DFT results

formula  case  functional  nearest nonbonded approach of adsorbate H to surface Zr [Å]  largest Δr(C–H) upon adsorption [Å]
CH4 adsorbed on hydroxylated monoclinic ZrO2(-111), with 2.3 terminal OH, 2.3 bridging OH and 2.3 H2O per nm²  coverage 0.75 per nm², intact  r2SCAN+rVV10  2.76  0.006